Simulation summary

ωB97X-D3(BJ) gives gaseous Rh(PF3)4⁺ (singlet, cation of: tetrakis(trifluorophosphine)rhodium) a Hirshfeld charge on Rh of 0.00 e and a Hirshfeld charge on each trifluorophosphine ligand of 0.25 e.
ωB97X-D3(BJ) predicts that gaseous Rh(OH)⁻ (doublet, anion of: hydroxorhodium) (remark: a ground state's spin is unsure) has a Hirshfeld charge on Rh of -0.53 e, a hydroxo ligand Hirshfeld charge q(OH) of -0.47 e, a Hirshfeld spin population on the Rh atom of 0.98 and a spin population (Hirshfeld) of the hydroxido ligand of 0.02.
ωB97X-D3(BJ) predicts that gaseous Rh(allyl) (name: (allyl)rhodium) has a Hirshfeld charge on Rh of 0.22 e and a Hirshfeld fragment charge q(allyl) of -0.22 e.
ωB97X-D3(BJ) gives gaseous RhCl (name: rhodium monochloride) a Hirshfeld charge on Rh of 0.39 e, a Hirshfeld charge on Cl of -0.39 e, a Hirshfeld spin population on the Rh atom of 1.94 and a Hirshfeld spin population on the Cl atom of 0.06.
ωB97X-D3(BJ) gives gaseous Rh(MeCp)2 (name: bis(methylcyclopentadienyl)rhodium) a Hirshfeld charge on Rh of 0.31 e, a Hirshfeld charge on each methylcyclopentadienyl ligand of -0.15 e, a Hirshfeld spin population on the Rh atom of 0.63 and a Hirshfeld spin population on each methylcyclopentadienyl ligand of 0.18.
ωB97X-D3(BJ) predicts that gaseous RhCl(CO)3⁻ (doublet, anion of: tricarbonylchlororhodium) has a Hirshfeld charge on Rh of 0.09 e, a Hirshfeld charge on Cl of -0.51 e, a lowest Hirshfeld charge on any carbonyl ligand of -0.22 e, a most positive Hirshfeld fragment charge of any coordinated CO of -0.18 e, a Hirshfeld spin population on the Rh atom of 0.44 and a Hirshfeld spin population on the Cl atom of 0.08.
ωB97X-D3(BJ) predicts that gaseous RhCp2 (name: bis(cyclopentadienyl)rhodium) has a Hirshfeld charge on Rh of 0.31 e, a charge on each cyclopentadienyl moiety by Hirshfeld partitioning of -0.15 e, a Hirshfeld spin population on the Rh atom of 0.63 and a Hirshfeld spin population on each cyclopentadienyl ligand of 0.19.
ωB97X-D3(BJ) gives gaseous RhCp(NCMe)⁺ (doublet, cation of: (acetonitrile)(cyclopentadienyl)rhodium) a Hirshfeld charge on Rh of 0.47 e, a Hirshfeld fragment charge of Cp of 0.27 e, a Hirshfeld charge on the acetonitrile ligand of 0.26 e, a Hirshfeld spin population on the Rh atom of 0.70, a Hirshfeld α − β electron population of the cyclopentadienyl ligand of 0.26 and a Hirshfeld spin population on the acetonitrile ligand of 0.04.
ωB97X-D3(BJ) gives gaseous RhCl(NH2)⁺ (triplet, cation of: amidochlororhodium) a Hirshfeld charge on Rh of 0.82 e, a Hirshfeld charge on Cl of -0.06 e, a Hirshfeld partial charge on the amido ligand of 0.24 e, a Hirshfeld spin population on the Rh atom of 1.41, a Hirshfeld spin population on the Cl atom of 0.11 and a Hirshfeld spin population of the amido group of 0.48.
ωB97X-D3(BJ) predicts that gaseous RhH(chd)⁺ (doublet, rearranged, cation of: (1,3-cyclohexadiene)hydridorhodium) has a Hirshfeld charge on Rh of 0.57 e and a Hirshfeld spin population on the Rh atom of 0.98.
ωB97X-D3(BJ) gives gaseous RhCp(NMe3)⁻ (doublet, anion of: (cyclopentadienyl)(trimethylamine)rhodium) (remark: a ground state's spin is unsure; the ion is at best metastable) a Hirshfeld charge on Rh of -0.12 e, a Hirshfeld fragment charge of Cp of -0.82 e, a Hirshfeld charge on the trimethylamine ligand of -0.06 e, a Hirshfeld spin population on the Rh atom of 0.95, a Hirshfeld α − β electron population of the cyclopentadienyl ligand of 0.06 and a Hirshfeld spin population on the trimethylamine ligand of -0.01.
ωB97X-D3(BJ) gives gaseous Rh(CO)(PMe3)⁻ (singlet, anion of: carbonyl(trimethylphosphine)rhodium) a Hirshfeld charge on Rh of -0.29 e, a charge on the carbonyl ligand from Hirshfeld population analysis of -0.47 e and a Hirshfeld charge on the trimethylphosphine ligand of -0.24 e.
ωB97X-D3(BJ) predicts that gaseous Rh(C2H4)⁻ (singlet, anion of: (ethylene)rhodium) has a Hirshfeld charge on Rh of -0.51 e and a q_Hirshfeld(C2H4) of -0.49 e.
ωB97X-D3(BJ) predicts that gaseous RhCp(cod)⁻ (doublet, anion of: (1,5-cyclooctadiene)(cyclopentadienyl)rhodium) (remark: the ion is at best metastable) has a Hirshfeld charge on Rh of 0.32 e, a Hirshfeld fragment charge of Cp of -0.61 e, a Hirshfeld charge on the 1,5-cyclooctadiene ligand of -0.71 e, a Hirshfeld spin population on the Rh atom of 0.71, a Hirshfeld α − β electron population of the cyclopentadienyl ligand of 0.17 and a Hirshfeld spin population on the 1,5-cyclooctadiene ligand of 0.11.
ωB97X-D3(BJ) predicts that gaseous RhI2⁻ (triplet, anion of: rhodium diiodide) has a Hirshfeld charge on Rh of -0.03 e, a Hirshfeld atomic charge of each I of -0.49 e, a Hirshfeld spin population on the Rh atom of 1.82 and a Hirshfeld spin population on each I atom of 0.09.
ωB97X-D3(BJ) predicts that gaseous RhF(CO)2⁻ (doublet, anion of: dicarbonylfluororhodium) has a Hirshfeld charge on Rh of 0.07 e, a Hirshfeld charge on F of -0.50 e, a lowest Hirshfeld charge on any carbonyl ligand of -0.30 e, a most positive Hirshfeld fragment charge of any coordinated CO of -0.27 e, a Hirshfeld spin population on the Rh atom of 0.61 and a Hirshfeld spin population on the F atom of 0.06.